Within HSE06 on r2SCAN geometries, an O atom (bonded to 1 In and 2 Ga; 3.19 Å from the defect) at an O vacancy holding one H (charge -1; as H on metal; the missing O was bonded to 2 In and 1 Zn; nearest metals In at 1.7 Å, In at 2.1 Å, Zn at 2.1 Å, In at 3.4 Å and In at 3.5 Å) in amorphous In-Ga-Zn oxide (In:Ga:Zn = 4:2:3) (remark: such values missed their lab check; a learned potential made the glass; metals trap two of the electrons, and in HSE06 such forms are almost never as stable as charge +1) is found to have a ¹⁷O quadrupole coupling constant (C_Q) of 5.81 MHz.
A C atom (in C12H10Mo; bonded to H, 2 C and Mo, and to Ru of the surface) of reacted Mo(C6H6)2 (split into C12H10Mo (on Ru) and 2 × H (on Ru)) on bare Ru(0001) (coverage 0.99 per nm²) was studied in r2SCAN+rVV10 (remark: other products may be lower), where its bond length d(C-H) equals 1.10 Å, its shortest C–C bond length equals 1.43 Å, its longest C–C bond length equals 1.47 Å, its bond length d(C-Mo) equals 2.42 Å, its length of the C-Ru bond to the substrate equals 2.50 Å and its height above the topmost non-hydrogen atom of the adsorbate-free surface equals 2.4 Å.
An O atom (bonded to 2 In and 2 Zn at 1.93 to 2.28 Å) in amorphous InGaZnO4 of low density (5.24 g/cm³) (defect-free, quenched sample 3) was studied in HSE06 on r2SCAN geometries (remark: such values missed their lab check; a learned potential made the glass), where its ¹⁷O quadrupole coupling constant (C_Q) equals -2.36 MHz.
Within GGA-PBEsol, the band of the O-H stretch of weakly hydrogen-bonded OH bonded to two Al (mixed with the O-H stretch of OH bonded to two Al; one mode per cell) at the reacting site after the step O-H* + SiH2Cl2 → O-SiH2Cl* + HCl on hydroxylated (0001) surface of α-Al$_2$O$_3$ at a bridging OH coverage of 15.3 nm⁻² (1.4 nm² per periodic cell) (remark: not checked against measurements; the product may have lower forms; rough, from few k-points) is found to have an infrared intensity per cell, sum of the two in-plane polarizations of 110 km/mol.
Within r²SCAN, cleavage along the (110) plane of calcium fluoride [Fm$\bar{3}$m] (fluorite structure, cleaved between atomic layers 1.92 Å apart, both surfaces terminated by Ca and F) is found to have a cohesive stress at a rigid separation of 0.15 Å of 7.46 GPa, a cohesive stress at a rigid separation of 0.3 Å of 11.0 GPa, a cohesive stress at a rigid separation of 0.45 Å of 12.2 GPa, a cohesive stress at a rigid separation of 0.49 Å of 12.3 GPa, a cohesive stress at a rigid separation of 0.6 Å of 12.0 GPa and a cohesive stress at a rigid separation of 0.8 Å of 10.8 GPa.
Within r2SCAN + a Boltzmann size-effect model, D022-Ga$_3$Ti (grain-boundary-free, perfectly rough surfaces (p = 0), orientationally averaged) (remark: not checked against measurements; its bulk resistivity comes from a calculation that missed its lab check) is found to have a 295 K resistivity of a square nanowire, 5 nm × 5 nm cross-section of 39.4 micro-ohm cm, a 295 K resistivity of a square nanowire, 10 nm × 10 nm cross-section of 25.4 micro-ohm cm, a 295 K resistivity of a square nanowire, 20 nm × 20 nm cross-section of 18.4 micro-ohm cm and a 295 K resistivity of a square nanowire, 50 nm × 50 nm cross-section of 14.2 micro-ohm cm.
Within transition-state theory on RPBE//r2SCAN+rVV10, the reaction O-Hf(C5H5)(NMe2)2* + iPrOH → O-Hf(C5H5)(NMe2)(OiPr)* + HNMe2 (co-reactant's ligand exchange; following O-H* + HfCp(NMe2)3 → O-Hf(C5H5)(NMe2)2* + HNMe2; the grafted Hf is bonded to one O of the surface) on α-cristobalite SiO$_2$(101) terminated by 4.9 non-geminal single silanol groups per nm² (in-plane supercell area 1.63 nm²) (remark: r2SCAN+rVV10 missed its lab check on barriers; a higher saddle may lie on the way; a lower path may exist) is found to have a log₁₀ of the first-order rate constant for reaction from the adsorbed state, in s⁻¹, at 100 °C of -1.8 and a log₁₀ of the first-order rate constant for reaction from the adsorbed state, in s⁻¹, at 200 °C of 1.3.
B$_{i}$ in monoclinic hafnium oxide [P2$_1$/c] (total magnetic moment 0 μB for q = +3 and 1 μB for q = +2, metastable configuration at q = +3) was studied in DD-r2SCAN + one-dimensional multiphonon theory with HSE06 coupling (remark: one charge is never the lowest (negative U); from an extrapolated curve; near or past the s-wave limit, so it only shows fast capture; such values missed their lab check badly, and real capture can be far faster), where its direct multiphonon electron capture cross-section at room temperature, charge state +3 equals 2.5e-12 cm².